DFT results

Within DD-r²SCAN, a vacancy of Zn in ZnTe (space group F-43m) (in its lowest form at each charge) (remark: not checked against measurements) is found to have an isotropic elastic dipole in charge state -2 with the Fermi level at the VBM (positive for lattice expansion) of -5.2 eV.
Se on Ge's site in diamond-cubic Ge (space group Fd-3m) (in its lowest form at each charge) was studied in DD-r²SCAN, where its isotropic elastic dipole in charge state 0 (positive for lattice expansion) equals 7.0 eV.
Within r²SCAN, the Ag_i defect in aluminium arsenide (minimum-energy geometry along the jump path) (remark: a rival form or path lies close; not checked against measurements) is found to have an isotropic elastic dipole in charge state +1 with the Fermi level at the VBM (positive for lattice expansion) of 6.5 eV.
Within r²SCAN, the Hf_Ta defect in cubic tantalum(IV) carbide (remark: not checked against measurements) is found to have an isotropic elastic dipole (positive for lattice expansion) of 4.8 eV.